{"compound": "4H-silicon carbide", "space_group": "No. 186", "system": "point defect C_i, 4H polytype, charge +1, spin 1/2, about C1 symmetry, nucleus: C with 4 Si at 1.84 to 1.90 Å, 2.79 Å from the atom with the most spin", "method": "DFT-HSE06", "¹³C Fermi contact term a [MHz]": 23.8, "b(¹³C) (where A∥ = a + 2b) [MHz]": 4.30, "N↑ − N↓ in the atom's Voronoi cell [electrons]": 0.041, "s-projected spin magnetization within the atom's PAW sphere [electrons]": 0.004, "p-projected spin magnetization within the atom's PAW sphere [electrons]": 0.022}